formula & case & functional & remark & core-level Hf 4f7/2 binding energy (from the vacuum level of the adsorbate-free surface, calibrated to one measured line) [eV] \\
\hline
clean m-HfO$_2$(-111) & surface Hf atom (bonded to 6 O, and to F of the adsorbate; 1.1 Å below the adsorbate-free surface's top heavy atom) beside intact adsorbed CHF3, coverage 0.76 per nm² & HSE06 ΔSCF on r²SCAN+rVV10 geometries & its lab check passed, but had no case like this; its calibration, in a metal, may not carry over; less sure for a transition metal in a compound & 21.87 \\